Simulation summary

Within DFT (r2SCAN), N occupying the oxygen site in underdense a-InGaZnO4 (ρ = 4.75 g cm⁻³) (in place of an O atom that had two Ga neighbors at 1.83 and 1.85 Å and one Zn neighbor at 1.90 Å) (remark: a learned potential made the glass; not checked against measurements, and a related check on crystals missed; a single hole may be bound too weakly; one site in one model; includes a lasting rearrangement of the glass; in a larger cell the conduction band may take its electrons) is found to have an effective correlation energy U of 1.22 eV.